First-principles data

* Ta2TiSi3C6 (P3m1), neutral Si monovacancy (V_Si) (site 1 of 3), simulation box of 36 atoms: r²SCAN+D3(BJ) density of states within about 0.4 eV of the Fermi level 0.356 states/eV per atom
* gurimite (barium orthovanadate), H replacing O (H_O) (5-fold site), 1/16 substitution: PBEsol substitution energy 4.88 eV
* Zr6MoWN12 (Cm): PBEsol energy of mixing from Zr3WN6 and Zr3MoN6 in the Cmc21 structure 0.065 meV/atom
* Rb2KAt3(11-20) slab (P-3m1), thickness t = 10.4 Å: PBEsol calculated band gap 2.83 eV
* Nb8V (I4/mmm): SevenNet-0 (machine-learned potential) shear modulus (Hill average) 12.59 GPa, Young's modulus (Hill average) 36.90 GPa, elastic constant C11 208.1 GPa, elastic constant C12 155.2 GPa, elastic constant C13 158.6 GPa, elastic constant C33 217.4 GPa
* RhNiSi3Ge (Pm): MACE-MPA-0 (machine-learned potential) bulk modulus 146 GPa
* Ti4AuN3 (P63/mmc): PBEsol energy of formation -1.59 eV per atom
* vanadium monosulfide (P-6m2), In replacing vanadium (In_V), 1/18 substitution: r2SCAN substitution energy 4.22 eV